Calculations on Pb substituting for Ru in RuSn2 (I4/mcm) (1 in 8) with GGA-PBEsol yield an energy of substitution of 1.69 eV.
With r²SCAN, we obtain for GaZn4Pt5(101) surface (P4/mmm, #123) (t_film = 5.6 Å) (remark: doubtful: it includes the strain energy of another functional's geometry) a surface formation energy of 1.54 J m⁻².
Calculations on magnesium on the chromium site in β-chromic arsenate (1 in every 8 substituted) with r²SCAN yield a total spin moment per cell of 20 μB and a maximum atom-resolved spin moment of 2.522 μB.
Calculations on gallium on the copper site in CuRb2Cl2Br2 (P21/c, #14) (1 in every 4 substituted) with GGA-PBEsol yield an energy of substitution of -2.42 eV.